ZrTaSi₄ (space group Cm); hybrid DFT (HSE06) (remark: doubtful: it includes the strain energy of another functional's geometry); formation energy: -0.06 eV per atom
NbScO₄ (space group C2/m); SCAN+rVV10 (remark: doubtful: it includes the strain energy of another functional's geometry); formation energy: -3.44 eV per atom
ordered Ge₀.₂Si₀.₈C (space group I4̄m2); DFT (r2SCAN); formation energy: -0.22 eV per atom
Sn₂CaSe₂S (space group Amm2); rev-vdW-DF2; formation energy: -1.05 eV per atom
Ni₃La₂P₄ (space group P4̄m2); DFT (PBEsol); formation energy: -1.10 eV per atom
ordered Zn₀.₅Cd₁.₅InPN₄ (space group P1); DFT (PBEsol); formation energy: -0.20 eV per atom
Ta₃Te (space group Pm3̄n); LAK; formation energy: 0.09 eV per atom
Ba3Be3AsP2H3 (space group R3); PET-OMAD-S (machine-learned potential); formation energy: -0.71 eV per atom
WNiTe (space group P3m1); optB88-vdW; formation energy: 0.74 eV per atom
Sr2IrPtGe6 (space group Amm2); hybrid DFT (HSE06); formation energy: -0.63 eV per atom
NbW (space group Cmmm); DFT (r2SCAN); formation energy: -0.04 eV per atom
Al₅InAs₄Sb₂ (space group P3m1); LAK (remark: doubtful: it includes the strain energy of another functional's geometry); formation energy: -0.38 eV per atom